The reaction [C2H3O2]* + HfCpCl3 → Cl* + [C2H3O2]Hf(C5H5)Cl2* (HfCpCl3 = trichloro(cyclopentadienyl)hafnium) at a full inhibitor layer of acetic acid (bound by AcOH → C2H3O2* + ½ H2; 7.6 per nm²) on bare Ru(0001) (1.57 nm² cell) was studied in r2SCAN+rVV10 (remark: not checked against measurements; a product has no bond to the surface, and might desorb), where its reaction energy (from the separated reactants to the adsorbed products) equals -0.81 eV.